DFT results

Crystal	Symmetry	System	Theory	Remark	Result
free-standing (011) slab of polar orthorhombic (Pca21) ZrO2 with 8 cation layers	-	polar axis c, with 1 × (O added as a peroxide) on each face per 38 Å² cell, faces named by its polarization as cut	r²SCAN+rVV10	not checked against measurements; the film left that phase as it relaxed, and what it became depends on the search	avg. bond length (cation layer no. 7 from the +P surface) 2.167 Å; avg. bond length (cation layer no. 8 from the +P surface) 2.095 Å
Si0.5Ge0.5(100)-(2×1) slab whose dimer atoms each carry one H	-	O atom (bonded to 2 Si of the surface) of adsorbed atomic O, at a coverage of 0.82/nm²	r²SCAN ΔSCF on r²SCAN+rVV10 geometries	one random arrangement of the alloy; a bond of the surface opens	O 1s core-level binding energy (CLBE, from the surface's pre-adsorption vacuum level, aligned to one measured peak) 535.86 eV
an isolated pair of neutral V and W atoms	-	lowest electronic state found, classical scattering by the repulsive part of the potential, by centre-of-mass energy	scalar-relativistic r²SCAN	not checked against measurements	momentum-transport cross section for collisions at 100 eV 3.82 Å²; momentum-transport cross section for collisions at 300 eV 2.55 Å²; momentum-transport cross section for collisions at 1000 eV 1.49 Å²; momentum-transport cross section for collisions at 3000 eV 0.811 Å²
gas-phase reaction TaBr5 + H2O → TaBr4(OH) + HBr	-	-	ωB97M(2)//PBE0-D3(BJ)	not checked against measurements; the barrier from the reactants' complex may be much higher	one-step enthalpic barrier at 298 K, measured from the isolated reactants 13.0 kJ/mol
the gas-phase reaction Co(EtCp)2 + NH3 → Co(EtCp)(NH2) + EtCpH	-	-	transition-state theory on r²SCAN-D4//PBE0-D3(BJ)	not checked against measurements; the saddle lies below the separated products; a ground state's spin is unsure; the products need a change of spin; the barrier from the reactants' complex may be much higher	log10 of the pseudo-first-order rate constant in s⁻¹ at 100 Pa of co-reactant and 200 °C -10.3; log10 of the pseudo-first-order rate constant in s⁻¹ at 100 Pa of co-reactant and 300 °C -8.2; log10 of the pseudo-first-order rate constant in s⁻¹ at 100 Pa of co-reactant and 400 °C -6.6
hexagonal PtLuP	P-6m2	cell and coordinates from the r²SCAN meta-GGA	PBEsol + Boltzmann transport with a constant relaxation time	the same calculation in r2SCAN missed its lab check on Hall coefficients for a constant mean free path; the lattice has imaginary phonons at 295 K in one or more functionals; a component's sign depends on the scattering that is assumed	295 K ordinary Hall coeff. (low field, B along a, − for electrons, + for holes) 0.423 ×10⁻¹⁰ m³/C; low-field ordinary RH (295 K, H ∥ c) 11.7 ×10⁻¹⁰ m³/C; ordinary RH at 295 K (low-field limit, directional average, negative if electron-like) 4.19 ×10⁻¹⁰ m³/C
underdense amorphous InGaZnO4 of density 5.53 g/cm³	-	O atom (bonded to 1 In and 2 Zn; 3.01 Å from the defect) at interstitial H (charge -1; as H on metal; nearest metals Zn at 1.6 Å, In at 2.0 Å, Zn at 3.2 Å, Zn at 3.3 Å and In at 3.7 Å)	HSE06 on r²SCAN geometries	such values missed their lab check; a learned potential made the glass; usually not the lowest form at this charge	¹⁷O NMR quadrupolar coupling parameter C_Q 3.73 MHz
Mo(110) clean surface	-	reaction NMe2* → NMe* + CH3* (ligand's decomposition on a metal; following HNMe2 → NMe2* + H), lateral cell area of 1.12 nm²	RPBE//r²SCAN+rVV10	-	Ea 1.40 eV; Ea,rev 2.65 eV
α-cristobalite SiO2(101) with 4.9 Si-H per nm²	-	etch step (*O)3SiH + HF(g) + H2O(g) → (*O)3SiF + H2(g) + H2O(g) (HF replacing H, with H2O as the proton's relay), 1.63 nm² slab model	transition-state theory on HSE06-D3(BJ)//r²SCAN+rVV10 with a ωB97M-V cluster correction	r2SCAN+rVV10 missed its lab check on barriers	log10(k/s⁻¹) for barrier crossing from the adsorbed state at 25 °C -10.8; log10(k/s⁻¹) for barrier crossing from the adsorbed state at 250 °C -1.5; log10(k/s⁻¹) for barrier crossing from the adsorbed state at 600 °C 3.3
oxygen vacancy with 2 incorporated hydrogen atoms near the interface of amorphous Al2O3 on amorphous In3GaZn2O8	-	z = 5.2 Å into amorphous Al2O3, with z = 0 at interface 1	DFT-r2SCAN	one site in one model; the passivant doesn't stay bonded at the defect; the same calculation in HSE06 missed its lab check	+4/+2 trap level above the valence band edge of amorphous In3GaZn2O8 0.79 eV
clean Si(001)-2×1, strained by +3.0% in its plane	-	reaction Si2H6(g) → Si2H5* + H* (dissociative adsorption) at the two atoms of one dimer (bare Si and bare Si), 2.51 nm² cell	RPBE//r²SCAN+rVV10	r2SCAN+rVV10 missed its lab check on barriers	energy barrier measured from the adsorbed state 0.00 eV; TS energy vs. separated reactants 0.14 eV; Ea,rev 1.85 eV; energetic span of the reaction path (largest rise from any state to a later one) 0.14 eV
Al0.83Sc0.17N (wurtzite), Lu content 2.08% of cation sites	-	0 GPa, Al39Sc8LuN48 quasirandom supercell, single configuration, one polar domain	DFT-HSE06	not checked against measurements	piezoelectric tensor element e33 1.97 C/m2; piezoelectric tensor element e31 -0.67 C/m2; piezoelectric tensor element e15 -0.30 C/m2; effective thin-film piezoelectric coefficient e31,f -1.57 C/m2